First-principles data

Q: What does HSE06 give for K2ZnF4 [I4/mmm]?
A: The E_form is -2.74 eV atom⁻¹.

Q: What does LDA give for the (110) face of Hf2RuRh [Fm-3m, no. 225] (9.1 Å thin film)?
A: The work function is 4.50 eV.

Q: What does HSE06 give for Sc4Sb4Se3S [I4mm, no. 107] (remark: doubtful: it includes the strain energy of another functional's geometry)?
A: The E_form is -1.20 eV atom⁻¹.

Q: What does r²SCAN+D3(BJ) give for the (100) surface of AuAsO4 [I-4] (6.0 Å film)?
A: The electron affinity is 6.02 eV.